Simulation summary

r2SCAN predicts that Ag5 Au1 Pd6 (Cmmm) has a volume per atom of 16.0 Å^3/atom.
r2SCAN+U predicts that F8 Fe1 Mn2 (I-42m) has a volume per atom of 11.2 Å^3/atom.
r2SCAN predicts that Fe5 Si4 Y2 (Fmmm) has a volume per atom of 15.3 Å^3/atom.
r2SCAN predicts that Co2 Ga2 La1 (Fmmm) has a volume per atom of 17.5 Å^3/atom.
r2SCAN gives Sc5CoGa2 (Pbam) a volume per atom of 19.5 Å^3/atom.
r2SCAN predicts that C1 Ga6 La12 (R-3) has a volume per atom of 30.9 Å^3/atom.
r2SCAN predicts that Cu2 Eu1 Si2 (I4/mmm) has a volume per atom of 16.4 Å^3/atom.
r2SCAN gives Ag1 Pd2 Sc3 (P4/mmm) a volume per atom of 18.5 Å^3/atom.
r2SCAN predicts that Be1 Cr1 S7 Y3 (P63) has a volume per atom of 20.0 Å^3/atom.
r2SCAN+U predicts that Ca1 Cu1 F6 Rb2 (P4/mmm) has a volume per atom of 15.5 Å^3/atom.
r2SCAN predicts that Al3 Ni1 Sc1 (P21/m) has a volume per atom of 16.1 Å^3/atom.
r2SCAN+rVV10 gives Br8 Hg2 Rb1 Tl1 (P-1) a volume per atom of 34.0 Å^3/atom.
r2SCAN predicts that Ca3 P2 S8 (P-3m1) has a volume per atom of 22.3 Å^3/atom.
r2SCAN+rVV10 gives Au2 Ge1 In1 Te4 (I-4) a volume per atom of 32.2 Å^3/atom.
r2SCAN gives Co2 Ni3 Pt1 (R-3m) a volume per atom of 11.5 Å^3/atom.
r2SCAN+rVV10 gives H12 I8 Mg1 O6 (P-1) a volume per atom of 19.1 Å^3/atom.
r2SCAN predicts that Ca6 N1 O1 Sn2 (Fm-3m) has a volume per atom of 22.8 Å^3/atom.
r2SCAN+U predicts that Cr2 Cs6 O7 (P21/c) has a volume per atom of 23.4 Å^3/atom.
r2SCAN predicts that Ce2 N4 Np1 Zr1 (P2/m) has a volume per atom of 14.7 Å^3/atom.
r2SCAN gives Au1 S4 Sc6 (Cmcm) a volume per atom of 18.9 Å^3/atom.
r2SCAN+rVV10 predicts that Cs1 Se2 U1 (P63/mmc) has a volume per atom of 33.5 Å^3/atom.
r2SCAN+U gives Cs1 F6 Mg1 Ti1 (Imma) a volume per atom of 15.7 Å^3/atom.
r2SCAN+rVV10 gives Cl6 K1 Tb1 Tl2 (P21/c) a volume per atom of 30.4 Å^3/atom.
r2SCAN predicts that SrPd8Zn4 (I4/mmm) has a volume per atom of 15.8 Å^3/atom.